According to r²SCAN ΔSCF on r²SCAN+rVV10 geometries, a C atom (in C11H10Co2O5; bonded to 2 C and 2 Co) of the adsorbed product of the step CCTBA → CO* + C11H10Co2O5* (CCTBA dissociates at its Co-C bond) on bare (111)-oriented aluminum surface (adsorbed at an areal density of 0.91/nm²) (remark: not checked against measurements; the product may have lower forms) has an initial-state part of the C 1s shift (relative to C bonded to 2 C and 2 Co in gaseous CCTBA, after adding the adsorbate-free surface's work function) of 0.02 eV.
At the level of a mean-field microkinetic model on optB88-vdW//rev-vdW-DF2 (worse than guessing on published processes), thermal ALD of Ni on an Ni(111) substrate with sequential NiCp2 and NH3 exposures, NiCp2 first (doses: 10 Pa for 2 s then 100 Pa for 10 s, with 5 s purges) (remark: this model missed its lab check; the model has no sink for the precursor's carbon, so any that stays limits growth; no sign that the precursor is stable; saturation is unsure, as dense layers rebuild the surface) shows an upper edge of the ALD window within the scanned range of 50 to 400 °C of 400 °C.
At the r²SCAN ΔSCF on HSE06 geometries level, a Si atom (bonded to 1 F at 1.58 Å, 2 O at 1.64 to 1.66 Å and 1 N at 1.76 Å; bonded to the added F; 2.5 Å into the amorphous Si4O5N2 from the interface) at an O vacancy with added 2 F (charge 0; 1.5 Å into the amorphous Si4O5N2 from the interface) in a stack of Si4O5N2 on Si(001) (remark: atoms' shifts narrowly missed their lab check; one small model of the interface; the frozen core made Si's shifts 12% too large in test molecules) shows a Si 2p binding energy shift with respect to the same atom without the defect of 0.39 eV.
At the ωB97X-D3(BJ) level, gaseous AsMe2(NiPr2)⁺ (doublet, cation of: (diisopropylamino)dimethylarsine) (remark: the ion is at best metastable) shows a Hirshfeld charge of the arsenic atom of 0.41 e, a stockholder (Hirshfeld) charge on each methyl ligand of 0.09 e, a q_Hirsh(NiPr₂) of 0.43 e, a Hirshfeld spin population ρ_spin(As) of 0.29, a Hirshfeld spin population per CH3 ligand of 0.06 and a Hirshfeld spin population of the diisopropylamide ligand of 0.59.
According to DFT-r2SCAN, La-substituted polar orthorhombic HfO2 with La on 12.5% of cation sites and 3.12% of the O sites vacant to compensate it (epitaxially strained to the (111) plane of the polar phase at 0% biaxial strain, in its own lowest-energy orientation, single Hf28La4O62 SQS) (remark: not checked against measurements) has a calculated band gap (counting any defect levels) of 4.50 eV.
At the LAK on r²SCAN geometries level, a Ga atom (with a share of the trapped electrons; neighbours O at 1.82, 1.90 and 2.00 Å; nearest metal Zn at 2.39 Å; 1.39 Å from the defect) at an O vacancy (charge 0; the missing O was bonded to 2 Ga and 1 Zn; nearest metals Ga at 1.4 Å, Zn at 1.8 Å, Ga at 2.0 Å, Zn at 3.1 Å and Zn at 3.2 Å) in amorphous Ga-Zn-O with Ga:Zn = 1:1 (remark: such values missed their lab check; a learned potential made the glass) shows a ⁷¹Ga C_Q of -34.1 MHz and an EFG asymmetry parameter η of 0.46.
According to r²SCAN ΔSCF, a vacancy on the selenium sublattice (V_{Se}) in zinc blende ZnSe (charge 0, atom: Zn with 3 Se at 2.52 to 2.60 Å and 2 Zn at 2.92 to 2.93 Å, 1.9 Å from the defect) (remark: such values missed their lab check, which had only other elements) has a Zn 2p BE shift vs. pristine crystal of 0.02 eV, an initial-state contribution to the Zn 2p core-level shift relative to the perfect crystal of 0.14 eV and a final-state contribution to the Zn 2p core-level shift relative to the perfect crystal of -0.12 eV.
According to r²SCAN+rVV10//rev-vdW-DF2, the reaction SiH3Cl* → SiH3* + Cl* on Ru/Si-terminated CsCl-type RuSi(110) precovered with 13.4 O per nm² (slab cell with a surface area of 0.97 nm²) (remark: the same calculation in rev-vdW-DF2 missed its lab check on clean surfaces' barriers; the layer has a lower arrangement that the search missed; the barrier may be too high, as the path starts above the reactants' lowest state; the surface itself rearranges; counts from the reactant's rearranged layer; the top may be too high, as its layer is in a higher form than the reactant's; may include a further rebuilding of the surface) has an apparent activation energy relative to the gas-phase reactant of 2.06 eV.